DFT results

Mg3WO6 in R-3, No. 148 (temperature: 300, mass of: Mg, mass: 54.9) was studied in Boltzmann equation in r²SCAN+U, with Mg's mass set to 54.9, where its off-diagonal fraction of the phonon thermal conductivity at 300 K in an r2SCAN+U BTE calculation with the mass of one atomic species changed equals 20.74 %, its τ_4ph⁻¹/τ_tot⁻¹ of heat-carrying modes (300 K, BTE, r²SCAN+U, modified mass for one element) equals 7.5 %, its mean free path above which phonons carry half of the heat at 300 K (Boltzmann transport equation, r²SCAN+U, altered mass for one element) equals 27.6 nm, its lattice thermal conductivity along the a axis at 300 K from the Boltzmann transport equation using r²SCAN+U, with the mass of one element altered equals 3.31 W/(m K), its κ_lat,b(300 K) from r²SCAN+U BTE calculations with the mass of one atomic species changed equals 3.31 W/(m K) and its phonon thermal conductivity in the c direction at 300 K from the BTE with r2SCAN+U force constants and an artificial mass for one element equals 2.92 W/(m K).